Calculated properties

At the r2SCAN+rVV10 level, Ta2NiTe5 (space group Cmcm) shows a volume-normalized absorption cross section of a small nanosphere in water (400–700 nm) of 14 μm²/μm³ and a volume-normalized absorption cross section of a small nanosphere in water (700–1350 nm) of 5.0 μm²/μm³.
At the r2SCAN level, NiZr$_{5}$Sb$_{3}$ (space group P6$_{3}$/mcm) shows a volume-normalized absorption cross section of a small nanosphere in water (400–700 nm) of 14 μm²/μm³ and a volume-normalized absorption cross section of a small nanosphere in water (700–1350 nm) of 5.7 μm²/μm³.
According to r2SCAN, Pd$_{2}$SrSi$_{2}$ (space group I4/mmm) has a volume-normalized absorption cross section of a small nanosphere in water (400–700 nm) of 34 μm²/μm³ and a volume-normalized absorption cross section of a small nanosphere in water (700–1350 nm) of 6.3 μm²/μm³.
According to r2SCAN+rVV10, Cs2Sn2Sb2Te (space group C2/m) has a volume-normalized absorption cross section of a small nanosphere in water (400–700 nm) of 13 μm²/μm³ and a volume-normalized absorption cross section of a small nanosphere in water (700–1350 nm) of 6.0 μm²/μm³.
According to r2SCAN, SnIn$_{5}$Mg$_{6}$ (space group Immm) has a volume-normalized absorption cross section of a small nanosphere in water (400–700 nm) of 6.4 μm²/μm³ and a volume-normalized absorption cross section of a small nanosphere in water (700–1350 nm) of 2.9 μm²/μm³.
According to r2SCAN, Bi$_{3}$Au$_{2}$Ag$_{4}$ (space group C2/m) has a volume-normalized absorption cross section of a small nanosphere in water (400–700 nm) of 14 μm²/μm³ and a volume-normalized absorption cross section of a small nanosphere in water (700–1350 nm) of 3.6 μm²/μm³.
According to r2SCAN, GaVMn$_{2}$ (space group Fm-3m) has a volume-normalized absorption cross section of a small nanosphere in water (400–700 nm) of 12 μm²/μm³ and a volume-normalized absorption cross section of a small nanosphere in water (700–1350 nm) of 5.1 μm²/μm³.
According to r2SCAN, Ti6TaAl5 (space group Cmmm) has a volume-normalized absorption cross section of a small nanosphere in water (400–700 nm) of 14 μm²/μm³ and a volume-normalized absorption cross section of a small nanosphere in water (700–1350 nm) of 3.7 μm²/μm³.
According to r2SCAN, Sn$_{2}$GaMg (space group P4/mmm) has a volume-normalized absorption cross section of a small nanosphere in water (400–700 nm) of 5.6 μm²/μm³ and a volume-normalized absorption cross section of a small nanosphere in water (700–1350 nm) of 1.1 μm²/μm³.
At the r2SCAN level, Ta$_{2}$TiB$_{4}$ (space group Immm) shows a volume-normalized absorption cross section of a small nanosphere in water (400–700 nm) of 13 μm²/μm³ and a volume-normalized absorption cross section of a small nanosphere in water (700–1350 nm) of 4.9 μm²/μm³.
According to r2SCAN, Ta5Nb4Al (space group C2/m) has a volume-normalized absorption cross section of a small nanosphere in water (400–700 nm) of 15 μm²/μm³ and a volume-normalized absorption cross section of a small nanosphere in water (700–1350 nm) of 3.0 μm²/μm³.
At the r2SCAN level, LaAgAl2 (space group Cmcm) shows a volume-normalized absorption cross section of a small nanosphere in water (400–700 nm) of 20 μm²/μm³ and a volume-normalized absorption cross section of a small nanosphere in water (700–1350 nm) of 7.2 μm²/μm³.